Simulation summary

When a surface Cu atom (bonded to 8 Cu, and to N of the adsorbate; 0.2 Å above the adsorbate-free surface's top heavy atom; one of 3 alike) beside the adsorbed product of the step N2H4 → NHNH2* + H* (N2H4 dissociates at a bond to H) on adsorbate-free Cu(100) (adsorbate coverage of 0.99 per nm²) is calculated with r2SCAN ΔSCF on r2SCAN+rVV10 geometries (remark: the product may have lower forms), the E_B(Cu 2p3/2) (E_F = 0, calibrated to one experimental line) is 932.49 eV, the ΔBE(Cu 2p3/2) vs. the substrate peak is -0.31 eV, the initial-state term of ΔE_B(Cu 2p3/2) relative to the substrate line is -0.33 eV and the relaxation contribution to the Cu 2p3/2 chemical shift with respect to the substrate peak is 0.02 eV.